Simulation summary

| formula | symmetry | case | functional | remark | result |
|---|---|---|---|---|---|
| VPd2Zn intermetallic | P4/mmm | - | r²SCAN | - | D(E) averaged from about 0.2 eV below to about 0.2 eV above EF 0.597 states/eV per atom; average vF 4.066 10⁵ m/s |
| CuClI | P-1 | (010) slab, 11.7 Å thin film | LDA | - | D(E) averaged from about 0.2 eV below to about 0.2 eV above EF 1.149 states/eV per atom |
| RuCuZn2 intermetallic | - | thin (110)-oriented layer, ≈8-Å-thick layer | PBEsol | - | D(E) averaged from about 0.2 eV below to about 0.2 eV above EF 0.527 states/eV per atom |
| Ba2SrMg intermetallic | P4mm | (110) slab, 15.0 Å thin film | HSE06 | - | D(E) averaged from about 0.2 eV below to about 0.2 eV above EF 1.153 states/eV per atom |
| Ti2WAl | Fm-3m | (110) surface, 8.9 Å film | r²SCAN | doubtful: the average over energy may be far from the value at the Fermi level itself, and can even change the other way | D(E) averaged from about 0.2 eV below to about 0.2 eV above EF 0.959 states/eV per atom |
| La6RhSn2 intermetallic | P-62m | (10-10) slab, 14.7 Å thin film | r²SCAN | - | D(E) averaged from about 0.2 eV below to about 0.2 eV above EF 1.056 states/eV per atom |
| ZrIr2In | I4/mmm | (100) surface, 8.6 Å film | v2-sregTM | - | D(E) averaged from about 0.2 eV below to about 0.2 eV above EF 0.487 states/eV per atom |
| MgAg3In3 intermetallic | - | thin (0001)-oriented layer, slab thickness of about 11 Å, surface indexed in the ordered cell | PBEsol | doubtful | D(E) averaged from about 0.2 eV below to about 0.2 eV above EF 0.365 states/eV per atom |
| Co3Al4 intermetallic | R3m | (11-20) slab, 4.1 Å thin film | HISS | - | D(E) averaged from about 0.2 eV below to about 0.2 eV above EF 0.252 states/eV per atom; spin polarization near the Fermi level 13.60 %; maximum spin magnetic moment on a single atom 2.006 μB |
| WCo3 intermetallic | - | thin (100)-oriented layer, t_film ≈ 8 Å, surface ∥ parent {0001}_hex | r²SCAN | - | D(E) averaged from about 0.2 eV below to about 0.2 eV above EF 0.672 states/eV per atom; spin polarization near the Fermi level -19.50 %; maximum spin magnetic moment on a single atom 1.462 μB |
| Ta2Nb4CN5 | C2/m | (100) slab, 5.6 Å thin film | r²SCAN+SOC | - | D(E) averaged from about 0.2 eV below to about 0.2 eV above EF 0.422 states/eV per atom |
| calcium bismuth arsenide Ca2BiAs | P4/mmm | (110) slab, 7.5 Å thin film | r²SCAN+SOC | - | D(E) averaged from about 0.2 eV below to about 0.2 eV above EF 0.554 states/eV per atom |
| Ba4PdCuZn2 intermetallic | P-6m2 | (11-20) slab, 11.2 Å thin film | HSE06 | - | D(E) averaged from about 0.2 eV below to about 0.2 eV above EF 0.701 states/eV per atom |
| Nb6WPt intermetallic | I4/mmm | - | r²SCAN | - | D(E) averaged from about 0.2 eV below to about 0.2 eV above EF 0.722 states/eV per atom |
| L12 TiAl3 | Pm-3m | - | HSE06 | - | D(E) averaged from about 0.2 eV below to about 0.2 eV above EF 0.436 states/eV per atom; average vF 6.800 10⁵ m/s |
| Pd8Al intermetallic | I4/mmm | (001) slab, 7.7 Å thin film | vdW-DF | - | D(E) averaged from about 0.2 eV below to about 0.2 eV above EF 1.168 states/eV per atom |
| MgLa2Y | P4mm | (110) surface, 10.4 Å film | r²SCAN+D3(BJ) | - | D(E) averaged from about 0.2 eV below to about 0.2 eV above EF 1.319 states/eV per atom |
| MgScNi intermetallic | P4/mmm | (110) slab, 9.0 Å thin film | HSEsol | - | D(E) averaged from about 0.2 eV below to about 0.2 eV above EF 0.565 states/eV per atom |
| V3W intermetallic | Fm-3m | - | r²SCAN | - | D(E) averaged from about 0.2 eV below to about 0.2 eV above EF 1.351 states/eV per atom; average vF 4.399 10⁵ m/s |
| nickel vanadium phosphide Ni2VP3 | Pmc21 | (110) slab, 9.0 Å thin film | PBEsol | - | D(E) averaged from about 0.2 eV below to about 0.2 eV above EF 0.517 states/eV per atom |
| Co2Te2ClBr | Pmm2 | - | HSE06 | doubtful | D(E) averaged from about 0.2 eV below to about 0.2 eV above EF 0.114 states/eV per atom; spin polarization near the Fermi level 7.12 % |
| ZrNbMn2 | P4/mmm | (110) surface, 4.3 Å film | r²SCAN | - | D(E) averaged from about 0.2 eV below to about 0.2 eV above EF 0.922 states/eV per atom; spin polarization near the Fermi level -28.37 %; maximum spin magnetic moment on a single atom 2.839 μB |
| CaPtCuGa2 intermetallic | I-4m2 | (100) slab, 8.2 Å thin film | LDA | - | D(E) averaged from about 0.2 eV below to about 0.2 eV above EF 0.428 states/eV per atom |
| calcium yttrium zirconium nitride Ca3YZr2N6 | - | thin (010)-oriented layer, ~10 Å slab cut parallel to {11-20} of the hexagonal parent structure, with Sr occupying the outermost Ca sites | r²SCAN | - | D(E) averaged from about 0.2 eV below to about 0.2 eV above EF 0.554 states/eV per atom |